Task: estimate the GFN1-xTB (tight binding) result for Ag8Si [I4/mmm].
Answer: c44 27.93 GPa, Poisson's ratio (Hill) 0.422, longitudinal sound velocity vl (polycrystalline) 3.986 km/s, shear sound speed (polycrystalline) 1.462 km/s and ΘD (elastic) 187.4 K

Q: What does MACE-MPA-0 (machine-learned potential) give for CrIr6Mo [P4/mmm]?
A: The c44 is 258.8 GPa, the Poisson's ratio (Hill) is 0.226, the longitudinal sound velocity vl (polycrystalline) is 5.885 km/s, the shear sound speed (polycrystalline) is 3.502 km/s and the ΘD (elastic) is 474.6 K.

Task: estimate the LDA result for IrSeF [P3m1] (on the lattice of IrSF) (remark: doubtful: it relaxed to a cell whose proportions differ from the given one's by over 8%).
Answer: c44 63.90 GPa and Poisson's ratio (Hill) 0.369

Task: estimate the PBEsol result for Al4CoFeO8 [F-43m] (remark: not the ground state).
Answer: c44 121.2 GPa, maximum atom-resolved spin moment 3.320 μB, Poisson's ratio (Hill) 0.317, longitudinal sound velocity vl (polycrystalline) 8.524 km/s, shear sound speed (polycrystalline) 4.415 km/s and ΘD (elastic) 694.2 K

Q: What does MACE-MPA-0 (machine-learned potential) give for AgCuO4Y2 [P-6m2]?
A: The c44 is 13.94 GPa and the Poisson's ratio (Hill) is 0.359.

Task: estimate the r2SCAN result for FeSc3Se6 [R-3].
Answer: c44 24.76 GPa, maximum atom-resolved spin moment 3.847 μB, Poisson's ratio (Hill) 0.332, longitudinal sound velocity vl (polycrystalline) 4.610 km/s, shear sound speed (polycrystalline) 2.314 km/s and ΘD (elastic) 268.0 K

Q: What does PET-OMat-S (machine-learned potential) give for Ir8Fe [I4/mmm]?
A: The c44 is 246.3 GPa, the Poisson's ratio (Hill) is 0.185, the longitudinal sound velocity vl (polycrystalline) is 5.056 km/s, the shear sound speed (polycrystalline) is 3.145 km/s and the ΘD (elastic) is 426.9 K.

Task: estimate the PET-OMat-S (machine-learned potential) result for Fe6In2N [P4/mmm].
Answer: c44 67.17 GPa, Poisson's ratio (Hill) 0.285, longitudinal sound velocity vl (polycrystalline) 4.562 km/s, shear sound speed (polycrystalline) 2.500 km/s and ΘD (elastic) 355.4 K

Task: estimate the MACE-MPA-0+D3(BJ) (machine-learned potential) result for BaP2HfO6 [R-3] (remark: doubtful: it relaxed to a cell whose proportions differ from the given one's by over 8%).
Answer: c44 37.27 GPa, Poisson's ratio (Hill) 0.292, longitudinal sound velocity vl (polycrystalline) 4.866 km/s, shear sound speed (polycrystalline) 2.639 km/s and ΘD (elastic) 356.0 K

Q: What does SevenNet-l3i5 (machine-learned potential) give for As4Ga6InSb3 [R3m]?
A: The c44 is 19.28 GPa, the Poisson's ratio (Hill) is 0.297, the empirically estimated Vickers hardness is 3.228 GPa, the longitudinal sound velocity vl (polycrystalline) is 3.751 km/s, the shear sound speed (polycrystalline) is 2.016 km/s and the ΘD (elastic) is 223.3 K.

Task: estimate the MACE-MPA-0 (machine-learned potential) result for Sb2Sn2Sr [R-3m].
Answer: c44 24.66 GPa, Poisson's ratio (Hill) 0.296, longitudinal sound velocity vl (polycrystalline) 3.251 km/s, shear sound speed (polycrystalline) 1.751 km/s and ΘD (elastic) 181.3 K

Q: What does SevenNet-l3i5 (machine-learned potential) give for Bi2CaO6Si [R3]?
A: The c44 is 32.98 GPa, the Poisson's ratio (Hill) is 0.368, the longitudinal sound velocity vl (polycrystalline) is 4.200 km/s, the shear sound speed (polycrystalline) is 1.919 km/s and the ΘD (elastic) is 273.5 K.

Q: What does MACE-MPA-0 (machine-learned potential) give for Ga3Ge2RuSc3 [P-62m]?
A: The c44 is 69.28 GPa, the Poisson's ratio (Hill) is 0.279, the longitudinal sound velocity vl (polycrystalline) is 5.136 km/s, the shear sound speed (polycrystalline) is 2.844 km/s and the ΘD (elastic) is 363.1 K.

Task: estimate the r2SCAN result for Al3FeZr2 [P63/mmc] (remark: not the ground state; doubtful).
Answer: c44 86.55 GPa, maximum atom-resolved spin moment 2.433 μB, Poisson's ratio (Hill) 0.212, longitudinal sound velocity vl (polycrystalline) 6.742 km/s, shear sound speed (polycrystalline) 4.076 km/s and ΘD (elastic) 522.5 K

Task: estimate the r2SCAN result for MgNiPdSc [F-43m].
Answer: c44 50.47 GPa, Poisson's ratio (Hill) 0.357, longitudinal sound velocity vl (polycrystalline) 5.041 km/s, shear sound speed (polycrystalline) 2.377 km/s and ΘD (elastic) 317.0 K

Task: estimate the MACE-MPA-0 (machine-learned potential) result for AgCu2PSe4 [P-42m].
Answer: c44 3.51 GPa, Poisson's ratio (Hill) 0.335, longitudinal sound velocity vl (polycrystalline) 2.386 km/s, shear sound speed (polycrystalline) 1.189 km/s and ΘD (elastic) 129.7 K

Task: estimate the MACE-MPA-0 (machine-learned potential) result for Ba2CaRuS6 [I4/m].
Answer: c44 16.75 GPa, Poisson's ratio (Hill) 0.337, longitudinal sound velocity vl (polycrystalline) 4.560 km/s, shear sound speed (polycrystalline) 2.262 km/s and ΘD (elastic) 259.5 K

Q: What does MACE-MPA-0 (machine-learned potential) give for Al4Co3Rh [P4/mmm]?
A: The c44 is 129.4 GPa, the Poisson's ratio (Hill) is 0.258, the longitudinal sound velocity vl (polycrystalline) is 7.151 km/s, the shear sound speed (polycrystalline) is 4.084 km/s and the ΘD (elastic) is 588.7 K.

Task: estimate the PET-MAD-S 1.6 (machine-learned potential) result for Li2RaSe4Ti [I-42m].
Answer: c44 13.68 GPa, Poisson's ratio (Hill) 0.343, longitudinal sound velocity vl (polycrystalline) 3.461 km/s, shear sound speed (polycrystalline) 1.693 km/s and ΘD (elastic) 187.1 K

Q: What does PET-OMAD-S+D3(BJ) (machine-learned potential) give for BiKZn [P4/nmm]?
A: The c44 is 8.28 GPa, the Poisson's ratio (Hill) is 0.301, the longitudinal sound velocity vl (polycrystalline) is 2.705 km/s, the shear sound speed (polycrystalline) is 1.443 km/s and the ΘD (elastic) is 158.9 K.

Q: What does SevenNet-0 (machine-learned potential) give for HgS4Se2Zn5 [P3m1]?
A: The c44 is 19.58 GPa, the Poisson's ratio (Hill) is 0.332, the longitudinal sound velocity vl (polycrystalline) is 4.236 km/s, the shear sound speed (polycrystalline) is 2.124 km/s and the ΘD (elastic) is 251.5 K.

Task: estimate the PET-OMat-S (machine-learned potential) result for Al3Fe9O2 [P-3m1].
Answer: c44 21.31 GPa, Poisson's ratio (Hill) 0.354, longitudinal sound velocity vl (polycrystalline) 4.211 km/s, shear sound speed (polycrystalline) 1.999 km/s and ΘD (elastic) 274.4 K

Q: What does PET-OMat-S (machine-learned potential) give for NbAg5Zn4 [P4/mmm]?
A: The c44 is 48.80 GPa, the Poisson's ratio (Hill) is 0.383, the longitudinal sound velocity vl (polycrystalline) is 3.772 km/s, the shear sound speed (polycrystalline) is 1.642 km/s and the ΘD (elastic) is 217.0 K.

Q: What does MACE-MPA-0 (machine-learned potential) give for GeIn6Sr2 [P-3m1]?
A: The c44 is 10.20 GPa, the Poisson's ratio (Hill) is 0.393, the longitudinal sound velocity vl (polycrystalline) is 2.690 km/s, the shear sound speed (polycrystalline) is 1.129 km/s and the ΘD (elastic) is 124.4 K.